Simulation summary

| compound | space group | case | method | E(ε) − E(0) [meV per atom] | average in-plane stress (tensile positive) [GPa] |
|---|---|---|---|---|---|
| Mn<sub>3</sub>Fe<sub>3</sub>Ga<sub>2</sub> | #12 | under biaxial strain of +2.4% in the (010) plane | PET-OMat-S (machine-learned potential) | 5.103 | 2.695 |